We ran CCSD(T)//ωB97X-D3(BJ) on the vapor-phase conversion of WOCl4 and SiH2I2 into WOCl3I and SiH2ClI by exchange of ligands (remark: not checked against measurements) and found that its heat of reaction ΔH at 298 K is -8.1 kJ mol⁻¹.
We ran PW6B95-D3(BJ)//ωB97X-D3(BJ) on the vapor-phase conversion of Si(CH3)4 and AlH3 into SiH(CH3)3 and AlH2(CH3) by exchange of ligands (remark: not checked against measurements) and found that its heat of reaction ΔH at 298 K is -0.1 kJ mol⁻¹.
When the gas-phase reaction Ru(EtCp)Et(CO)2 + NH3 → Ru(EtCp)(NH2)(CO)2 + C2H6 is calculated with ωB97M(2)//PBE0-D3(BJ) (remark: not checked against measurements), the heat of reaction at 298 K (ΔH, negative if exothermic) is 16.8 kJ mol⁻¹.
We ran CCSD(T)//ωB97X-D3(BJ) on the gas-phase reaction SiCl3(CH2CH2CH3) + Si(OSiH3)3 → SiCl2(CH2CH2CH3) + SiCl(OSiH3)3 (second reactant: a molecular model of an E′ centre, which is a threefold Si with an unpaired electron; surface modeled: silica) (remark: not checked against measurements) and found that its heat of reaction ΔH at 298 K is -29.1 kJ mol⁻¹.
When the gas-phase reaction Co(EtCp)2 → Co + [CH3][CH2][C]1[CH][CH][CH][CH]1[CH]1[CH][CH][CH][C]1[CH2][CH3] is calculated with PBE0-D3(BJ) (remark: not checked against measurements; a ground state's spin is unsure), the ΔH_rxn at 298 K is 391.2 kJ mol⁻¹ and the molar reaction entropy at 298 K, 1 bar is 156 J/(mol K).
We ran r²SCAN-D4//PBE0-D3(BJ) on the gas-phase reaction SeH(CF3) → Se + CHF3 (remark: not checked against measurements) and found that its heat of reaction at 298 K (ΔH, negative if exothermic) is 151.7 kJ mol⁻¹.
We ran CCSD(T)//PBE0-D3(BJ) on the gas-phase reaction WBr5 → WBr4 + Br (remark: not checked against measurements; spin-orbit coupling is treated only roughly) and found that its ΔH_rxn at 298 K is 193.2 kJ mol⁻¹.
We ran PW6B95-D3(BJ)//ωB97X-D3(BJ) on the gas-phase ligand exchange ZrF4 + Al(CH3)2Cl → ZrClF3 + Al(CH3)2F (remark: not checked against measurements) and found that its heat of reaction ΔH at 298 K is -1.9 kJ mol⁻¹.
When the vapor-phase conversion of BBr3 and AlH3 into BHBr2 and AlH2Br by exchange of ligands is calculated with PW6B95-D3(BJ)//ωB97X-D3(BJ) (remark: not checked against measurements), the heat of reaction ΔH at 298 K is -99.9 kJ mol⁻¹.
When the gas-phase reaction Ga(NMe2)3 + HF → GaF(NMe2)2 + HNMe2 is calculated with ωB97M(2)//PBE0-D3(BJ) (remark: not checked against measurements), the heat of reaction at 298 K (ΔH, negative if exothermic) is -61.2 kJ mol⁻¹.
When the gas-phase reaction OCHNCO → NHCO + CO is calculated with ωB97M(2)//PBE0-D3(BJ) (remark: not checked against measurements), the ΔH_rxn at 298 K is -7.7 kJ mol⁻¹.
We ran PBE0-D3(BJ)//ωB97X-D3(BJ) on the silylation channel of the gas-phase Al(CH3)2Cl + SiH2Cl2 reaction leading to Al(SiHCl2)(CH3)Cl + CH4 (remark: not checked against measurements) and found that its heat of reaction ΔH at 298 K is -8.4 kJ mol⁻¹.
When the gas-phase reaction Si2Cl6 → SiCl4 + SiCl2 is calculated with PBE0-D3(BJ) (remark: not checked against measurements), the ΔH_rxn at 298 K is 157.2 kJ mol⁻¹ and the molar reaction entropy at 298 K, 1 bar is 168 J/(mol K).
We ran CCSD(T)//ωB97X-D3(BJ) on the gas-phase ligand exchange SiCl4 + SiH3N(CH3)2 → SiCl3N(CH3)2 + SiH3Cl (remark: not checked against measurements) and found that its heat of reaction ΔH at 298 K is -32.9 kJ mol⁻¹.
When the gas-phase reaction SiBr2Cl2 → SiBr2Cl + Cl is calculated with rev-vdW-DF2//PBE0-D3(BJ) (remark: not checked against measurements), the ΔH_rxn at 298 K is 422.4 kJ mol⁻¹.
We ran ωB97M-V//ωB97X-D3(BJ) on the gas-phase silylation MoCl5 + Si2H6 → Mo(SiH3)Cl4 + SiH3Cl (remark: not checked against measurements) and found that its heat of reaction ΔH at 298 K is -73.5 kJ mol⁻¹, its Gibbs free energy of the products relative to the reactants at 100 °C and 1 bar is -76.8 kJ mol⁻¹, its Gibbs free energy of the products relative to the reactants at 200 °C and 1 bar is -77.2 kJ mol⁻¹, its Gibbs free energy of the products relative to the reactants at 300 °C and 1 bar is -77.5 kJ mol⁻¹ and its Gibbs free energy of the products relative to the reactants at 400 °C and 1 bar is -77.6 kJ mol⁻¹.
We ran ωB97M-V//PBE0-D3(BJ) on the gas-phase reaction B(OMe)3 + H2S → B(OMe)2(SH) + MeOH (remark: not checked against measurements) and found that its heat of reaction at 298 K (ΔH, negative if exothermic) is 70.0 kJ mol⁻¹, its G(products) − G(reactants) at 298 K and 1 bar is 64 kJ mol⁻¹, its G(products) − G(reactants) at 500 K and 1 bar is 59 kJ mol⁻¹ and its G(products) − G(reactants) at 700 K and 1 bar is 54 kJ mol⁻¹.
We ran PBE0-D3(BJ)//ωB97X-D3(BJ) on the gas-phase oxygen transfer Rh(acac) + N2O → RhO(acac) + N2 (acac: acetylacetonate) (remark: the same calculation in ωB97M-V missed its lab check on transition metals' reaction enthalpies; a ground state's spin is unsure) and found that its heat of reaction ΔH at 298 K is -196.2 kJ mol⁻¹.
When GaF3 + HCOOH → Ga(HCOO)F2 + HF (gas-phase protonolysis) is calculated with PW6B95-D3(BJ)//ωB97X-D3(BJ), the heat of reaction ΔH at 298 K is -48.7 kJ mol⁻¹.
We ran r²SCAN-D4//PBE0-D3(BJ) on the gas-phase reaction Zr(NHMe)(NMe2)3 → ZrH(NMe2)3 + HN=CH2 (remark: not checked against measurements) and found that its heat of reaction at 298 K (ΔH, negative if exothermic) is 202.0 kJ mol⁻¹.
We ran PBE0-D3(BJ)//ωB97X-D3(BJ) on Al(CH3)3 + HCOOH → Al(HCOO)(CH3)2 + CH4 (gas-phase protonolysis) and found that its heat of reaction ΔH at 298 K is -207.6 kJ mol⁻¹.
We ran r²SCAN-D4//PBE0-D3(BJ) on the gas-phase reaction AlH2(hfac) → AlH(hfac) + H (hfac: hexafluoroacetylacetonate) (remark: not checked against measurements) and found that its ΔH_rxn at 298 K is 261.2 kJ mol⁻¹.
We ran ωB97M-V//ωB97X-D3(BJ) on the gas-phase reaction SiCl3(CH2CH2CH3) + Si(OH)(CH3)(OSiH3)2 → Si(CH3)(OSiH3)2(OSiCl2(CH2CH2CH3)) + HCl (second reactant: a molecular model of a silanol beside a methyl; surface modeled: a low-k organosilicate) (remark: not checked against measurements) and found that its heat of reaction ΔH at 298 K is -47.6 kJ mol⁻¹, its Gibbs free energy of the products relative to the reactants at 100 °C and 1 bar is -22.9 kJ mol⁻¹, its Gibbs free energy of the products relative to the reactants at 200 °C and 1 bar is -15.9 kJ mol⁻¹, its Gibbs free energy of the products relative to the reactants at 300 °C and 1 bar is -8.8 kJ mol⁻¹ and its Gibbs free energy of the products relative to the reactants at 400 °C and 1 bar is -1.7 kJ mol⁻¹.
We ran PBE0-D3(BJ)//ωB97X-D3(BJ) on the gas-phase reaction Si(CH3)2(N(CH3)2)2 + Si(OCH3)(OSiH3)3 → Si(CH3)2(N(CH3)2)(OSi(OSiH3)3) + N(CH3)3 (second reactant: a molecular model of a methoxy group; surface modeled: silica) (remark: not checked against measurements) and found that its heat of reaction ΔH at 298 K is -118.9 kJ mol⁻¹.
When the gas-phase reaction Mo((CH3)3CN)2(N(CH3)2)2 → MoH((CH3)3CN)2(N(CH3)2) + CH3NCH2 is calculated with r²SCAN-D4//PBE0-D3(BJ) (remark: not checked against measurements), the ΔH_rxn at 298 K is 158.4 kJ mol⁻¹.
When CuCl + SiH3 → Cu + SiH3Cl (abstraction, gas phase) is calculated with ωB97M-V//ωB97X-D3(BJ) (remark: this method missed its lab check on transition metals' reaction enthalpies), the heat of reaction ΔH at 298 K is -90.9 kJ mol⁻¹, the Gibbs free energy of the products relative to the reactants at 100 °C and 1 bar is -76.9 kJ mol⁻¹, the Gibbs free energy of the products relative to the reactants at 200 °C and 1 bar is -73.0 kJ mol⁻¹, the Gibbs free energy of the products relative to the reactants at 300 °C and 1 bar is -69.3 kJ mol⁻¹ and the Gibbs free energy of the products relative to the reactants at 400 °C and 1 bar is -65.5 kJ mol⁻¹.
We ran ωB97M-V//PBE0-D3(BJ) on the gas-phase reaction Sr(OEt)2 → SrH(OEt) + MeCHO (remark: not checked against measurements) and found that its heat of reaction at 298 K (ΔH, negative if exothermic) is 216.3 kJ mol⁻¹, its G(products) − G(reactants) at 298 K and 1 bar is 167 kJ mol⁻¹, its G(products) − G(reactants) at 500 K and 1 bar is 131 kJ mol⁻¹ and its G(products) − G(reactants) at 700 K and 1 bar is 95 kJ mol⁻¹.
We ran optB88-vdW//PBE0-D3(BJ) on the gas-phase reaction MoO2(acac)2 → MoO2(CH3C(O)CHC(CH2)O) + Hacac (Hacac: acetylacetone (enol), acac: acetylacetonate) (remark: not checked against measurements) and found that its ΔH_rxn at 298 K is 189.0 kJ mol⁻¹.
When the gas-phase reaction GaCl2(StBu) → GaCl2(SH) + Me2C=CH2 is calculated with CCSD(T)//PBE0-D3(BJ) (remark: not checked against measurements), the heat of reaction at 298 K (ΔH, negative if exothermic) is 77.6 kJ mol⁻¹.
We ran CCSD(T)//PBE0-D3(BJ) on the gas-phase reaction InH2(NiPr2) → InH3 + iPrN=CMe2 (remark: not checked against measurements) and found that its heat of reaction at 298 K (ΔH, negative if exothermic) is 91.9 kJ mol⁻¹.
When the gas-phase reaction AlF3 → AlF2 + F is calculated with CCSD(T)//PBE0-D3(BJ) (remark: not checked against measurements), the ΔH_rxn at 298 K is 647.5 kJ mol⁻¹.
When the formation of PtH(CH3O)Cl2(CO)2 from PtCl2(CO)2 and CH3OH by gas-phase oxidative addition is calculated with ωB97M-V//ωB97X-D3(BJ) (remark: this method missed its lab check on transition metals' reaction enthalpies), the heat of reaction ΔH at 298 K is 175.1 kJ mol⁻¹, the Gibbs free energy of the products relative to the reactants at 100 °C and 1 bar is 232.2 kJ mol⁻¹, the Gibbs free energy of the products relative to the reactants at 200 °C and 1 bar is 248.1 kJ mol⁻¹, the Gibbs free energy of the products relative to the reactants at 300 °C and 1 bar is 263.9 kJ mol⁻¹ and the Gibbs free energy of the products relative to the reactants at 400 °C and 1 bar is 279.5 kJ mol⁻¹.